r2SCAN predicts that wurtzite ZnO with Mg on 16.7% of the cation sites ((0001) film at 0% biaxial strain, one quasi-random Zn40Mg8O48 cell, lowest unconstrained path found for polarization reversal in 48 formula units) (remark: not checked against measurements) has a switching barrier E_b of 58.7 meV per formula unit.
LDA predicts that polar orthorhombic (Pca21) HfO2 with Er on 6.25% of the cation sites and compensating vacancies on 1.56% of the O sites (stress-free, one quasi-random Hf30Er2O63 cell, uniform polarization reversal with oxygen crossing the cation planes, through Pbcm) (remark: not checked against measurements) has a switching barrier E_b of 163.0 meV per formula unit, an energy difference between the reversed and initial states at fixed dopant positions of 2.6 meV per formula unit and a c-axis spontaneous polarization, half the polarization change on switching of 66.9 μC cm⁻².
r²SCAN+rVV10 gives Ga-doped wurtzite Al0.67Sc0.33N with Ga on 16.7% of cation sites ((0001) film, -1% biaxial strain, one Al24Sc16Ga8N48 SQS, lowest-barrier unconstrained switching path found, 48 f.u.) (remark: not checked against measurements) a switching barrier E_b of 74.5 meV per formula unit.
HSE06 on r²SCAN+rVV10 geometries predicts that Hf0.5Zr0.5O2:Y (Pca2₁, 6.25% cation-site substitution, 1.56% of O sites vacant for charge balance) (uniform cation-plane-crossing switching path through Pbcm (oxygen crosses), (001) film, ε_biax = -3%, one quasirandom Hf15Zr15Y2O63 cell) (remark: not checked against measurements) has a switching barrier E_b of 135.4 meV per formula unit.
r2SCAN predicts that FE o-phase HfO2 (Pca2_1) containing clusters of adjacent substitutional Al atoms (12.5% of cations) and compensating O vacancies (3.12% of O sites) (stress-free Hf28Al4O62 supercell, uniform ferroelectric switching through the tetragonal phase) (remark: not checked against measurements; the tetragonal structure is distorted) has a switching barrier E_b of 51.9 meV per formula unit, an energy difference between the reversed and initial states at fixed dopant positions of 39.8 meV per formula unit and a c-axis spontaneous polarization, half the polarization change on switching of 37.3 μC cm⁻².
r²SCAN+rVV10 gives o-ZrO2 (Pca2₁, polar) with 3.12% of O sites vacant and uncompensated (polarization flipped uniformly in a stress-free Zr32O62 cell, Pbcm route with oxygen moving to the other side of the cation planes) (remark: not checked against measurements) a switching barrier E_b of 109.4 meV per formula unit, an energy difference between the reversed and initial states at fixed dopant positions of 2.0 meV per formula unit and a c-axis spontaneous polarization, half the polarization change on switching of 64.5 μC cm⁻².
LDA gives gadolinium- and cerium-doped Pca2_1 ZrO2 with the two dopants on 6.25% and 3.12% of the cation sites respectively and 1.56% of the O sites vacant for charge compensation (mechanically free, single SQS configuration Zr29Gd2CeO63, uniform polarization flip, spacer layers turn polar and polar layers turn into spacers) (remark: not checked against measurements) a switching barrier E_b of 29.0 meV per formula unit, an energy difference between the reversed and initial states at fixed dopant positions of 23.2 meV per formula unit and a c-axis spontaneous polarization, half the polarization change on switching of 46.3 μC cm⁻².
LDA predicts that wurtzite Al0.75Sc0.25N with Zn on 18.8% of the cation sites and compensating vacancies on 6.25% of the N sites (stress-free, single Al27Sc12Zn9N45 special quasirandom structure, collective polarization reversal through the hexagonal-BN-like intermediate) (remark: not checked against measurements) has a switching barrier E_b of 40.3 meV per formula unit and an energy difference between the reversed and initial states at fixed dopant positions of -5.7 meV per formula unit.
LDA predicts that La-doped wurtzite AlN with La on 16.7% of cation sites (zero external stress, single Al40La8N48 SQS cell, lowest-lying free (unconstrained) switching path found, 48-f.u. cell) (remark: not checked against measurements) has a switching barrier E_b of 46.3 meV per formula unit.
r2SCAN predicts that wurtzite AlN with Li on 4.17% of the cation sites and V on 4.17% of the cation sites (stress-free, one quasi-random Al44Li2V2N48 cell, lowest unconstrained path found for polarization reversal in 48 formula units) (remark: not checked against measurements) has a switching barrier E_b of 79.1 meV per formula unit.
r²SCAN+rVV10 predicts that ZrO2:Y (Pca2₁, 6.25% cation-site substitution, 1.56% of O sites vacant for charge balance) (uniform cation-plane-crossing switching path through Pbcm (oxygen crosses), (001) film, ε_biax = +3%, one quasirandom Zr30Y2O63 cell) (remark: not checked against measurements) has a switching barrier E_b of 145.7 meV per formula unit, an energy difference between the reversed and initial states at fixed dopant positions of 3.6 meV per formula unit and a c-axis spontaneous polarization, half the polarization change on switching of 72.3 μC cm⁻².
HSE06 on r²SCAN+rVV10 geometries predicts that Ce-alloyed polar Pca2₁ HfO2 with Ce on 25% of cation sites (no applied stress, one quasirandom Hf24Ce8O64 supercell, single-domain homogeneous reversal, Pbcm-mediated, O crossing from one side of the cation planes to the other) (remark: not checked against measurements) has a switching barrier E_b of 179.7 meV per formula unit.
LDA predicts that Hf0.5Zr0.5O2:Ca (Pca2₁, 3.12% cation-site substitution, 1.56% of O sites vacant for charge balance) (ε = +2% (biaxial), (111) film, Zr16Hf15CaO63 SQS supercell, uniform P reversal along the tetragonal-mediated path) (remark: not checked against measurements; the tetragonal structure is no minimum here, so the path may pass by others) has a switching barrier E_b of 26.3 meV per formula unit, an energy difference between the reversed and initial states at fixed dopant positions of 8.0 meV per formula unit and a c-axis spontaneous polarization, half the polarization change on switching of 46.0 μC cm⁻².
HSE06 on r²SCAN+rVV10 geometries gives Hf0.5Zr0.5O2:Fe (Pca2₁, 6.25% cation-site substitution, 1.56% of O sites vacant for charge balance) (zero external stress, single Hf15Zr15Fe2O63 SQS cell, lowest-lying free (unconstrained) switching path found, 32-f.u. cell) (remark: not checked against measurements) a switching barrier E_b of 36.0 meV per formula unit.
PBEsol predicts that wurtzite Al0.67Sc0.33N with Be on 12.5% of the cation sites and compensating vacancies on 4.17% of the N sites (zero external stress, single Al26Sc16Be6N46 SQS cell, lowest-lying free (unconstrained) switching path found, 48-f.u. cell) (remark: not checked against measurements) has a switching barrier E_b of 41.0 meV per formula unit.
LDA gives polar orthorhombic (Pca21) Hf0.5Zr0.5O2 with Mg on 3.12% of the cation sites and compensating vacancies on 1.56% of the O sites ((111) film at -2% biaxial strain, one quasi-random Zr16Hf15MgO63 cell, lowest unconstrained path found for polarization reversal in 32 formula units) (remark: not checked against measurements) a switching barrier E_b of 27.6 meV per formula unit.